Relaxed structures from a DFT study of a free-standing 0.46 nm diameter [110] nanowire of Al2Sc (Fd-3m); 5 atoms per repeat

They can include metastable forms, forms that only their symmetry keeps from distorting, and reference structures, such as a clean host or a free molecule. Many lattices were held, and may come from another functional.

A wire (3 Al and 2 Sc atoms), relaxed in PBEsol:
5
Lattice="5.3436 0 0 0 14.8 0 0 -7.4 12.8172" pbc="T F F"
Sc 0 3.675 5.186
Al 2.672 2.772 5.341
Sc 2.672 5.317 6.225
Al 1.312 3.368 7.645
Al 4.032 3.368 7.645

A wire (3 Al and 2 Sc atoms), relaxed in r2SCAN:
5
Lattice="5.3436 0 0 0 14.8 0 0 -7.4 12.8172" pbc="T F F"
Sc 0 3.671 5.159
Al 2.672 2.767 5.37
Sc 2.672 5.342 6.23
Al 1.308 3.36 7.642
Al 4.036 3.36 7.642

A wire (3 Al and 2 Sc atoms, net moment 1 μB), relaxed in r2SCAN:
5
Lattice="5.3436 0 0 0 14.8 0 0 -7.4 12.8172" pbc="T F F"
Sc 0 3.703 5.19
Al 2.672 2.734 5.337
Sc 2.672 5.334 6.219
Al 1.318 3.365 7.649
Al 4.026 3.364 7.649
